{"compound": "TiRhZnAl", "space_group": "F-43m", "method": "r2SCAN", "B0 [GPa]": 167}
{"compound": "Pd2HfF8", "space_group": "C2/m", "method": "r2SCAN", "effective mass of holes at an angle of 29° to [10−1] [mₑ]": 8.6, "effective mass of holes at an angle of 12° to [101] [mₑ]": 17}